| formula | system | functional | ⁶⁹Ga quadrupolar coupling constant C_Q [MHz] | EFG asymmetry (V_xx − V_yy)/V_zz | Voronoi spin population of the atom [electrons] | atomic s spin population ρ_s (PAW sphere) [electrons] | p contribution to the site's PAW-sphere spin magnetisation [electrons] | atomic d spin population ρ_d (PAW sphere) [electrons] |
|---|---|---|---|---|---|---|---|---|
| wurtzite gallium nitride | germanium incorporated on the nitrogen sublattice (Ge_N), charge +1, spin 1, about C3v symmetry, nucleus: Ga with 3 N at 1.94 Å and 1 Ge at 2.26 Å, 2.26 Å from the atom with the most spin | DFT-HSE06 | -1.31 | 0.00 | -0.001 | -0.006 | -0.013 | 0.007 |